{"compound": "cubic Si", "space_group": "Fd-3m, #227", "system": "Sb replacing Si at a full screw dislocation, Burgers vector 1/2⟨110⟩, line along ⟨110⟩, core structure: glide set, reconstructed with a double period, one defect per 15.4 Å of line", "method": "r2SCAN", "remark": "this method missed its lab check", "defect–dislocation binding energy at E_F = E_V + 0.21 eV, positive for attraction [eV]": 0.28, "defect–dislocation binding energy at E_F = E_V + 0.57 eV, positive for attraction [eV]": 0.28}